DFT results

Compound & Case & Functional & Remark & Result \\
\hline
amorphous HfO2 film surface with an areal OH density of 6.7/nm² & reaction O-H* + Si(nPr)Cl3 → O-Si(nPr)Cl2* + HCl (Si(nPr)Cl3 = trichloro(propyl)silane), simulation cell cross-section 1.19 nm² & ωB97M-V//r2SCAN+rVV10 & not checked against measurements; one patch of a glass that a learned potential made; other bonds change too & reaction energy (from the separated reactants to the adsorbed products) -1.20 eV; reaction energy (from the separated reactants to the separated products) -0.92 eV; desorption energy of the gaseous product 0.27 eV \\
bare Mo(110) versus α-cristobalite SiO2(101) with 4.9 OCH3 per nm² & initial uptake of MoOCl4 with no inhibitor, P_prec = 10 Pa & transition-state theory on rev-vdW-DF2//r2SCAN+rVV10 (no better than guessing on published processes) & this method missed its lab check on sticking probabilities; first steps on ideal surfaces, not a film's selectivity; the limits are for a further step that takes 1 s or no time; this approach missed its lab check on selectivity; uptake on Mo(110) may be too high & lower limit of log10 of the uptake rate on Mo(110) over that on methoxylated cristobalite (250 °C) 13.2; lower limit of log10 of the uptake rate on Mo(110) over that on methoxylated cristobalite (400 °C) 11.4; lower limit of log10 of the uptake rate on Mo(110) over that on methoxylated cristobalite (550 °C) 10.3; upper limit of log10 of the uptake rate on Mo(110) over that on methoxylated cristobalite (250 °C) 15.4; upper limit of log10 of the uptake rate on Mo(110) over that on methoxylated cristobalite (400 °C) 16.1; upper limit of log10 of the uptake rate on Mo(110) over that on methoxylated cristobalite (550 °C) 16.5 \\
methyl-functionalized amorphous SiO2 (model of SiOCH) with 2.8 Si-CH3/nm² and 1.4 OH/nm² & tricarbonyl(trimethylenemethane)ruthenium adsorbed on a full inhibitor layer of 1,3-diisopropylimidazol-2-ylidene (bound by IiPr + H* → C9H17N2*; 0.7 per nm²), simulation cell cross-section 1.45 nm² & r2SCAN+rVV10 & one patch of a glass that a learned potential made; the slab may have a lower form & shortest distance from the molecule's C to the surface's H 2.65 Å; height of the precursor's Ru above the undisturbed layer's top heavy atom 0.6 Å; net Bader charge of the adsorbed molecule 0.00 e \\
amorphous MoO3 with an OH density of 4.1 nm⁻², as a model of native Mo oxide & reaction [C2H5O]* + Ru(EtCp)2 → EtCp* + [C2H5O]Ru(EtCp) (Ru(EtCp)2 = bis(ethylcyclopentadienyl)ruthenium) at a full inhibitor layer of ethanol (bound by EtOH + OH* → C2H5O* + H2O; 3.4 per nm²), less one molecule per cell,, in-plane cell area 1.46 nm², pressure of the gas 10 Pa & transition-state theory on rev-vdW-DF2//r2SCAN+rVV10 & not checked against measurements; no saddle was found; one patch of a glass that a learned potential made; the adsorbed precursor is ionized, so this holds only at about one per cell; the products lie above the transition state; with estimated vibrations & log10 of the net rate per site in s⁻¹, ignoring competing reactions (150 °C) -22.4; log10 of the net rate per site in s⁻¹, ignoring competing reactions (250 °C) -17.4; log10 of the net rate per site in s⁻¹, ignoring competing reactions (350 °C) -14.1 \\
amorphous Al2O3 with 7.2 OH per nm² & reaction O-[C5H10F3Si]* + MoO2Cl2 → O-MoO2Cl* + [C5H10F3Si]Cl at a full inhibitor layer of (dimethylamino)dimethyl(3,3,3-trifluoropropyl)silane (bound by SiMe2(C2H4CF3)(NMe2) + H* → SiC5H10F3* + C2H7N; 1.8 per nm²), less one molecule per cell,, 1.11 nm² cell, gas at 10 Pa & transition-state theory on rev-vdW-DF2//r2SCAN+rVV10 & not checked against measurements; one patch of a glass that a learned potential made; the slab has a lower form; with estimated vibrations & log10 of the net rate per site in s⁻¹, ignoring competing reactions (250 °C) -3.5; log10 of the net rate per site in s⁻¹, ignoring competing reactions (400 °C) -2.8; log10 of the net rate per site in s⁻¹, ignoring competing reactions (550 °C) -2.4 \\
(2×2) oxygen-covered Ru(0001) surface (¼ ML in threefold hcp sites) & MoO2Cl2 adsorbed on a full inhibitor layer of aniline (bound by aniline → C6H6N* + ½ H2; 4.0 per nm²), simulation cell cross-section 1.76 nm² & rev-vdW-DF2//r2SCAN+rVV10 & not checked against measurements & molecular adsorption energy (negative if bound) -0.57 eV \\
clean W(110) surface & reaction WOCl4 → WOCl3* + Cl* at a full inhibitor layer of butanethiol (bound by BuSH → C4H9S* + ½ H2; 6.1 per nm²), in-plane cell area 1.48 nm², pressure of the gas 10 Pa & transition-state theory on rev-vdW-DF2//r2SCAN+rVV10 & not checked against measurements; from a constrained structure, not a true saddle; the adsorbed precursor is ionized, so this holds only at about one per cell; the inhibitors move aside, over an unknown barrier; the top may be a constrained point on the way into the layer; the top of the way in, as none of the reaction's own was located; with estimated vibrations & Arrhenius activation energy of the reaction from the adsorbed state (400 °C) 3.90 eV; log10 of the rate constant of the reaction from the adsorbed state in s⁻¹ (400 °C) -17.0 \\
bare TiN(100) & MoCl5 adsorbed on a full inhibitor layer of imidazole (bound by imidazole → C3H3N2* + ½ H2; 3.9 per nm²), less one molecule per cell,, 1.78 nm² cell & transition-state theory on optB88-vdW//r2SCAN+rVV10 & not checked against measurements; the inhibitors move aside, over an unknown barrier; with estimated vibrations & Arrhenius activation energy of molecular desorption (400 °C) 4.24 eV; log10 of the rate constant of molecular desorption in s⁻¹ (250 °C) -21.6; log10 of the rate constant of molecular desorption in s⁻¹ (400 °C) -12.5; log10 of the rate constant of molecular desorption in s⁻¹ (550 °C) -6.7 \\
Cu2O(100) with 5.6 bridging OH/nm² standing in for copper's native oxide, carrying the product of the reaction O-H* + MoOF4 → O-MoOF3* + HF & reaction MoOF3* + H2 → MoHOF2* + HF, simulation cell cross-section 1.43 nm² & r2SCAN+rVV10 & not checked against measurements; the precursor's own reaction is doubtful & activation barrier (from the adsorbed state) 1.10 eV; transition-state energy (relative to the separated reactants) 1.00 eV; reaction energy (from the separated reactants to the adsorbed products) 0.90 eV; reaction energy (from the separated reactants to the separated products) 1.40 eV; desorption energy of the gaseous product 0.50 eV \\
GaN(0001) with 3/4 ML OH and 1/4 ML H2O on the top-layer Ga atoms & bis(ethylcyclopentadienyl)ruthenium adsorbed, simulation cell cross-section 1.05 nm² & r2SCAN+rVV10 & not checked against measurements; the polar slab has an unscreened field; the slab has a lower form & molecular adsorption energy (negative if bound) -0.84 eV \\
a-WO3 with 4.1 OH/nm² (W native oxide model) & tetrakis(dimethylamido)hafnium adsorbed on a full inhibitor layer of 3-hexyne (bound by hexyne + H* → C6H11*; 2.7 per nm²), less one molecule per cell,, simulation cell cross-section 1.46 nm² & transition-state theory on HSE06-D3(BJ)//r2SCAN+rVV10 & not checked against measurements; one patch of a glass that a learned potential made; with estimated vibrations & Arrhenius activation energy of molecular desorption (250 °C) 0.94 eV; log10 of the rate constant of molecular desorption in s⁻¹ (150 °C) 7.9; log10 of the rate constant of molecular desorption in s⁻¹ (250 °C) 10.0; log10 of the rate constant of molecular desorption in s⁻¹ (350 °C) 11.5 \\
clean Mo(110) surface & reaction Mo(cht)(CO)3 → Mo(cht)(CO)2* + CO* (Mo(cht)(CO)3 = tricarbonyl(cycloheptatriene)molybdenum) at a full inhibitor layer of aniline (bound by aniline → C6H6N* + ½ H2; 2.6 per nm²), in-plane cell area 1.54 nm², pressure of the gas 10 Pa & transition-state theory on optB88-vdW//r2SCAN+rVV10 & not checked against measurements; from a constrained structure, not a true saddle; the top is only an upper limit; the top may be a constrained point on the way into the layer; with estimated vibrations & log10 of the reverse rate constant in s⁻¹ (250 °C) -10.2; log10 of the reaction probability per collision (250 °C) -27.0 \\